Task: estimate the r²SCAN result for monoclinic HfO2, space group P21/c (clamped to the polar phase's (011) plane at 0% biaxial strain, in its own lowest orientation) (remark: not checked against measurements).
Answer: short lattice constant of the pseudocubic cell 5.092 Å, pseudocubic lattice parameter b_pc, with a_pc ≤ b_pc ≤ c_pc 5.247 Å and longest pseudocubic lattice parameter 5.402 Å

Q: What does r2SCAN on HSE06 geometries give for a complex of zinc replacing indium and an indium vacancy in bixbyite In2O3 (Ia-3) (charge -1, spin 1/2, on the In site with 6 O at a mean 2.18 Å and the In site with 6 O at a mean 2.19 Å, about C1 symmetry, nucleus: O with 1 O at 1.31 Å and 1 In at 2.35 Å, 1.31 Å from the atom with the most spin) (remark: in a test radical the isotropic part was over 25% off the all-electron value)?
A: The ¹⁷O Fermi contact term is -62.8 MHz and the ¹⁷O axial hyperfine parameter b with A∥ = a + 2b is -72.6 MHz.

Q: What does ωB97M-V//r2SCAN+rVV10 give for the reaction NH3(g) + CH3* → NH2* + CH4(g) (exchange with a surface group; the molecule's H atom bonds to the surface group's C atom, and the rest of the molecule stays on the surface) at a surface Ga atom on otherwise hydrogen-covered GaN (0001) face with a single Sc atom incorporated at the closest equivalent outermost-layer site not directly bonded to the reaction center (H on three top atoms in four, a neighbouring Ga bears H, 1.05 nm² cell) (remark: not checked against measurements; the barrier may be largely the molecule's release from another site; the surface rearranged as it relaxed)?
A: The forward reaction barrier from the adsorbed state is 1.76 eV, the transition-state energy relative to the separated reactants is 0.56 eV and the reverse activation barrier measured from the adsorbed final state is 0.36 eV.

Q: What does LAK + defect scattering theory give for Si on Nb's site in Nb (Im-3m)?
A: The dilute-limit defect resistivity per at.% is 5.34 μΩ cm per at.%.

Task: estimate the B3LYP-D4/C-PCM with no outer waters result for the [Zn(C3H3NS)(H2O)5]2+ cation in aqueous media (octahedral, singlet, ligand bound by 1 ring N; ligand, in any protonation state: thiazole).
Answer: highest harmonic frequency 3826 1/cm

Q: What does rev-vdW-DF2 give for an adlayer of CN on Si-terminated hexagonal MoSi2(10-11) (1.07 nm² cell) (remark: not checked against measurements; the surface itself rearranges; at best metastable in rev-vdW-DF2; lies above a mixture of thinner and denser layers in rev-vdW-DF2; may be far too high, as forms that rebuild the surface were set aside)?
A: The Ē_f per adsorbate (θ = 9.4 nm⁻², zero of energy: CH4(g), NH3(g), H2(g)) is 2.57 eV and the Ē_f per adsorbate (θ = 11.2 nm⁻², zero of energy: CH4(g), NH3(g), H2(g)) is 2.66 eV.

Q: What does LDA give for perovskite-phase CaTiO3 with 1 gallium and 1 niobium co-substituted for titanium in every 8 formula units (lowest arrangement found, stress-free, space group P1, pseudocubic axes a ≤ b ≤ c) (remark: not checked against measurements)?
A: The a-axis length is 3.768 Å, the cell length b is 3.784 Å, the unit-cell dimension c is 3.785 Å, the volume per formula unit is 53.96 Å^3, the average cation–anion–cation bond angle between linked octahedra is 152.4 degrees and the maximum lattice angle deviation from 90° is 1.3 degrees.

Q: What does HSE06 give for interstitial Ge in diamond cubic Si (Fd-3m) (net spin 1 μB at charge +1 and 0 μB at charge 0, in a metastable form at charge 0) (remark: one charge is never the lowest (negative U); such energies were too low in their lab check)?
A: The vertical excitation energy from the defect level to the CBM, initial charge state 0 is 0.64 eV and the E_em^vert (h⁺ capture, initial q = 0) is 0.50 eV.

Q: What does DLPNO-CCSD(T)/CBS//B3LYP-D4 plus ωB97M-V/SMD solvation give for H3O⁺-assisted HF attack on SiH2(OH)–OSiH3 (molecular model of hydrogen silsesquioxane) in water with cleavage of the Si–O bond (3 further explicit waters, etchant at 1 mol/L, its parts already together, associative path) (remark: this method missed its lab check)?
A: The Gibbs energy of activation at 25 °C taken as the largest increase from the reactants or any preceding minimum is 66.8 kJ/mol and the log10(k_Eyring/s⁻¹) per bond at 25 °C with 1 mol/L pre-associated etchant is 1.1.

Task: estimate the PBEsol result for H on O's site in rutile SnO2 (P42/mnm) (charge +1) (remark: rough, as a distortion around the defect is nearly unstable).
Answer: smallest eigenvalue of the on-site force-constant matrix of H 1.9 eV/Å², on-site IFC of H (intermediate axis) 2.1 eV/Å² and on-site IFC of H (stiffest axis) 3.8 eV/Å²

Task: estimate the rev-vdW-DF2//r2SCAN+rVV10 result for the reaction O-H* + MoCl5 → O-MoCl4* + HCl at a full inhibitor layer of 3-hexyne (bound by hexyne + H* → C6H11*; 2.7 per nm²), less one molecule per cell, on amorphous MoO3 with an OH density of 4.1 nm⁻², as a model of native Mo oxide (1.46 nm² cell) (remark: not checked against measurements; from a constrained structure, not a true saddle; one patch of a glass that a learned potential made; the constraint may raise the top; the products lie above the transition state).
Answer: transition-state energy relative to the separated reactants -0.34 eV and transition-state destabilization by the inhibitor (positive if raised), inhibited minus uninhibited surface at their respective best sites -0.12 eV

Q: What does RPBE at r2SCAN's lattice give for antisite nitrogen on the gallium sublattice in wurtzite GaN (P6_3mc) (charge +1, C3v symmetry, local vibrational mode: the highest of 5, 2-fold degenerate) (remark: may lie within the host's longitudinal optical band)?
A: The ν_harm is 769 1/cm.

Task: estimate the HSE06 result for CdPdLa (P-62m) (r2SCAN structure).
Answer: G/A (ballistic) across (0001) 0.507 ×10¹⁵ S/m², G/A (ballistic) across (10-10) 0.322 ×10¹⁵ S/m², G/A (ballistic) across (11-20) 0.322 ×10¹⁵ S/m² and G/A (ballistic) across (10-11) 0.483 ×10¹⁵ S/m²

Task: estimate the PBE0-D3(BJ) on r2SCAN+rVV10 geometries result for one HCl molecule in amorphous SiO2 network (at one cell's lowest site, centred 3.03 Å from the nearest atom of the undisturbed glass, closest contact H to O 1.90 Å) (remark: not checked against measurements; a learned potential made the glass).
Answer: solution energy (relative to the free gas, negative if bound) -0.41 eV

Q: What does harmonic transition-state theory on rev-vdW-DF2 give for the reaction Ru(dmpd)2* → Ru(dmpd)* + dmpd* on Ru(10-15) (dmpd: 2,4-dimethylpentadienyl) (remark: this method missed its lab check on barriers; DFT didn't follow the whole path)?
A: The log10(k_f/s⁻¹) at 200 °C is 10.7, the log10(k_f/s⁻¹) at 300 °C is 11.0, the log10(k_f/s⁻¹) at 400 °C is 11.2, the lg(k_rev/s⁻¹) at 300 °C, site-normalised, unit coverages is -8.9 and the log10 of the reactive sticking probability at 300 °C is 0.0.

Q: What does r2SCAN ΔSCF on r2SCAN+rVV10 geometries give for an Al atom (bonded to 3 C, and to O of the surface) of intact adsorbed AlMe3 on amorphous Al2O3 with a surface OH density of 7.2 nm⁻² (coverage 0.90 per nm²) (remark: its lab check passed, but had no case like this; one small patch, and a learned potential made the glass; the surface is metastable, as it has a lower form; at best metastable, as a reacted form is lower; a bond of the surface opens)?
A: The ΔE_B(Al 2p3/2) relative to the substrate line is -2.20 eV, the initial-state term of ΔE_B(Al 2p3/2) relative to the substrate line is -2.25 eV and the final-state relaxation term in BE(Al 2p3/2) − BE(substrate Al 2p3/2) is 0.05 eV.

Q: What does LAK + Landauer transport give for the (110)_bcc//(111)_fcc Ta/Cu interphase boundary (the lowest in energy of 3 small samples, listed from the bottom up, matched at 10:14 surface cells, strained by up to 1.6%, each crystal's close-packed rows turned from the last one's by 9°, with about 50% of the atoms exchanged at random between the two interfacial planes) (remark: the same calculation in r2SCAN missed its lab check on sharp joins of pure metals; the mixing is imposed, and needn't be stable)?
A: The resistance-area product is 1.18 fΩ m², the mean probability of electron backscattering into the lower Ta for incidence from that side is 68.4 %, the mean electron reflectivity seen from the upper Cu is 53.7 % and the area-normalised Landauer conductance, G/A is 0.5170 ×10¹⁵ S/m².

Task: estimate the optB88-vdW//rev-vdW-DF2 result for the bond-breaking step that turns adsorbed AlCl3 into adsorbed AlCl2 plus chlorine adatom on Al/Sc-terminated Al3Sc(111) (remark: the same calculation in rev-vdW-DF2 missed its lab check).
Answer: activation barrier relative to the adsorbed reactant 0.09 eV and saddle-point energy with respect to the gaseous reactant -1.75 eV

Q: What does rev-vdW-DF2 give for AlH3F_ads → AlH3_ads + F_ads on aluminum-terminated Al3Ti(110) (remark: this method puts whole depositions too far uphill)?
A: The surface reaction energy ΔE, each adsorbate in its own cell is 0.27 eV.

Q: What does rev-vdW-DF2 on r2SCAN+rVV10 geometries give for one triplet O2 molecule in P-doped silica glass (PSG, atomic P/Si = 1/8, Si32P4O74 supercell) (at one cell's bottleneck, centred 2.11 Å from the nearest atom of the undisturbed glass, closest contact O to O 2.49 Å) (remark: not checked against measurements; the glass is a bond-switching model; the search can miss sites where the gas takes an electron or reacts)?
A: The energy barrier for permeation from the gas phase to the highest saddle point on the most favourable path through the glass is 0.72 eV and the migration energy E_m (deepest site to the peak of the lowest-barrier path across the glass) is 0.99 eV.

Task: estimate the rev-vdW-DF2 result for an adlayer of Cp on Hf/N-terminated HfN(100) (1.54 nm² cell).
Answer: work function of the adsorbate-covered surface at 2.6 per nm² 3.45 eV and Bader net charge per adsorbed species (mean) at 2.6/nm² -0.65 e

Task: estimate the r2SCAN ΔSCF on r2SCAN+rVV10 geometries result for a Cl atom (bonded to Ta; Cl-Ta 2.28 Å; one of 2 alike) of intact adsorbed TaCl5 on Si-terminated bare CoSi2(111) surface (outermost trilayer Si-Co-Si) (coverage 0.91 per nm²) (remark: its lab check passed, but had no case like this; at best metastable, as a reacted form is lower).
Answer: Cl 2p3/2 binding energy (referenced to the Fermi level, calibrated to one measured line) 198.44 eV

Q: What does optB86b-vdW give for a 5-layer stack of BN in Ab Ba Ab Ba Ab stacking (sites lettered from the bottom, anions in capitals) (remark: not checked against measurements)?
A: The vdW gap d_vdW between layers 1 and 2 from the bottom (atomic plane to atomic plane) is 3.270 Å, the vdW gap d_vdW between layers 2 and 3 from the bottom (atomic plane to atomic plane) is 3.259 Å, the vdW gap d_vdW between layers 3 and 4 from the bottom (atomic plane to atomic plane) is 3.259 Å and the vdW gap d_vdW between layers 4 and 5 from the bottom (atomic plane to atomic plane) is 3.270 Å.

Q: What does r2SCAN+rVV10 give for ML Bi2Se3 atop polar ML α-In2Se3 (1×1 on 1×1 cells, the polar layer strained to fit, the polar layer's dipole towards Bi2Se3, which lies on its fourfold side) (remark: not checked against measurements)?
A: The conduction-band offset (CBO) of Bi2Se3 with respect to the polar layer is -0.801 eV and the vacuum-aligned CBM of Bi2Se3 (vacuum reference below the polar layer) is -6.308 eV.

Task: estimate the B2GP-PLYP-D3(BJ)//ωB97X-D3(BJ) result for the electron-induced dipolar dissociation of gaseous HfI3 into I⁻ and HfI2⁺ (remark: not checked against measurements).
Answer: thermodynamic threshold energy at 0 K 8.00 eV

Task: estimate the PBEsol result for wurtzite AlN alloyed with Zn and Mo at 12.5% and 4.17% of the cation sites, respectively (stress-free, one quasi-random Al40Zn6Mo2N48 cell) (remark: the same calculation in r2SCAN+rVV10 missed its lab check; the gap is narrow, which makes responses unsure).
Answer: electromechanical coupling coefficient k_t² 7.7 %

Task: estimate the PBE0-D3(BJ)//ωB97X-D3(BJ) result for the electron-induced dipolar dissociation of gaseous AlBrI2 into I⁻ and AlBrI⁺ (remark: not checked against measurements).
Answer: thermodynamic threshold energy at 0 K 7.79 eV

Task: estimate the RPBE on rescaled rev-vdW-DF2 geometries result for Ru in place of one Mo atom in the top plane of the Mo(100) surface (remark: the same calculation in rev-vdW-DF2 missed its lab check on pure metals).
Answer: Ru_Mo defect formation energy with chemical potentials from solid Ru and solid Mo -0.45 eV and energy of segregation from the corresponding site 4.6 Å deep to this site (negative if favorable) -0.85 eV

Q: What does ωB97M-V//ωB97X-D3(BJ) give for gaseous SnCl4(py) (name: tetrachloro(pyridine)tin) (remark: DFT may falsely share the charge between the ion's pieces)?
A: The energy change of the cation on relaxation from the neutral geometry (cation consists of weakly bound fragments) is -1.12 eV.

Q: What does LDA give for wurtzite AlN with In on 4.17% of the cation sites and Lu on 4.17% of the cation sites (stress-free, one quasi-random Al44In2Lu2N48 cell)?
A: The static dielectric tensor component ε_11 = ε_22 at constant strain (3 ∥ c) is 8.44 and the static relative permittivity ε_r along c at constant strain is 10.06.

Task: estimate the r²SCAN result for a C dangling bond (backed by three Si, a C adatom over a second-layer C) with added H near the interface of SiO2 on the polar faces of 4H-SiC (model 2) (0.4 Å into the amorphous SiO2 from interface 1, the Si face, (0001), of 4H-SiC against SiO2) (remark: one site in one model; a lower structure may be missing; the same calculation in HSE06 missed its lab check).
Answer: binding energy (positive if bound) relative to interstitial H 7.2 Å into the 4H-SiC (Fermi level at mid-gap of 4H-SiC) 3.80 eV and binding energy (positive if bound) relative to interstitial H 7.2 Å into the 4H-SiC (Fermi level at the CBM of 4H-SiC) 3.56 eV

Q: What does LAK on r2SCAN geometries give for an O atom (bonded to 1 In, 1 Ga and 2 Zn; to 1 In and 3 Zn without the defect; 2.73 Å from the defect) at interstitial H (charge -1; as H on metal; nearest metals Zn at 1.6 Å, Zn at 1.8 Å, Ga at 3.0 Å, Zn at 3.4 Å and Zn at 3.4 Å) in a-InGaZnO4 model prepared by cooling at 3 K/ps (remark: such values missed their lab check; a learned potential made the glass; usually not the lowest form at this charge; includes a lasting rearrangement of the glass; the sign means little, as η is near 1)?
A: The ¹⁷O NMR quadrupolar coupling parameter C_Q is -2.25 MHz.